DFT results

DFT (r2SCAN) gives InGa4Al2N7 (R3m) a D_calc of 5.529 g cm⁻³, a mean nearest-neighbour distance of 1.935 Å, a lattice constant a of 3.203 Å, a unit cell dimension c of 55.33 Å and an average of the 4 shortest interatomic distances from the N site of 1.968 Å.
hybrid DFT (HSE06) gives YSc2Au3 (P4/mmm) a computed band gap E_g of 0.00 eV.